| formula | system | functional | remark | ¹¹⁵In C_Q [MHz] | electric field gradient asymmetry parameter |
|---|---|---|---|---|---|
| InGaZnO4 in the amorphous state | In atom (bonded to 5 O; to 6 O without the defect; 2.33 Å from the defect) at an O vacancy holding one H (charge +1; as H on metal; the missing O was bonded to 1 In, 1 Ga and 2 Zn; nearest metals Ga at 1.9 Å, In at 2.3 Å, Zn at 2.6 Å, Zn at 3.1 Å and In at 3.6 Å) | DFT (r2SCAN) | such values missed their lab check, which had only other elements; a learned potential made the glass; includes a lasting rearrangement of the glass | -257 | 0.72 |